Crystal & Space group & Theory & Electron density of states mass [m_e] & Effective density of conduction states at 300 K [per cm³] & Distance to the next conduction band [eV] & Hole mass [m_e] & Hole density of states mass [m_e] & Effective density of valence states at 300 K [per cm³] \\
\hline
TlUO3F & P21/m, #11 & r²SCAN & 28 & 3.8e+21 & 0.00 & 6.3 & 6.6 & 4.3e+20 \\